Simulation summary

Task: estimate the PBE result for v_{N}⁰ (site 4 of 8) in SnGe3Si2N8 (Pm) (28-atom cell) (remark: doubtful).
Answer: total spin magnetic moment of the cell 0.493 μ_B and highest spin moment of any atom 0.139 μ_B

Q: What does PBE give for a neutral Zr vacancy in HfZrO4 (P-4m2) (24-atom cell)?
A: The total spin magnetic moment of the cell is 4 μ_B and the highest spin moment of any atom is 0.574 μ_B.

Q: What does HSE06 give for O_{N} (next to 6 Al) in ScAl3N4 (scandium aluminum nitride) (Pm-3m) (6.25% O) (remark: doubtful)?
A: The total spin magnetic moment of the cell is 0.000 μ_B and the highest spin moment of any atom is 0.000 μ_B.

Q: What does PBE+rVV10L give for v_{Ga}⁰ (site 4 of 4) in Ga4Se3S (P3m1) (32-atom cell) (remark: doubtful: the moment doesn't fit the electron count, so bands are partly filled on this k-mesh)?
A: The total spin magnetic moment of the cell is 0.556 μ_B and the highest spin moment of any atom is 0.042 μ_B.

Q: What does vdW-DF-C09 give for a neutral Na vacancy (site 1 of 2) in Na2NiTiO4 (P2/m) (32-atom cell)?
A: The total spin magnetic moment of the cell is 7 μ_B.

Task: estimate the r2SCAN+rVV10 result for v_{N}⁰ (site 8 of 8) in ZrGe2Si3N8 (Pm) (42-atom cell) (remark: doubtful).
Answer: total spin magnetic moment of the cell 1 μ_B

Task: estimate the PBEsol result for Ca substituting for Y (site 1 of 3) in LaY3O6 (P3m1) (1 in 12) (remark: doubtful: the moment doesn't fit the electron count, so bands are partly filled on this k-mesh).
Answer: total spin magnetic moment of the cell 0.890 μ_B and highest spin moment of any atom 0.114 μ_B

Task: estimate the HSE06 result for v_{Li}⁰ (10-fold site) in Li2Zn2PAs (R3m) (under +1.2% of biaxial strain in the (0001) plane ({111} on the underlying cubic axes), 24-atom cell) (remark: doubtful).
Answer: total spin magnetic moment of the cell 0.250 μ_B and highest spin moment of any atom 0.048 μ_B